Computed values

According to SevenNet-0 (machine-learned potential), a 2D form of HfSSe (uniaxial strain of -0.8% parallel to the shortest primitive vector) has a lowest optical phonon frequency at Γ (imaginary shown as negative) of 51.95 cm^-1.
According to rev-vdW-DF2, MoVTe2Se2 (P3m1, No. 156) has a magnetization M of 0.13 μB per atom.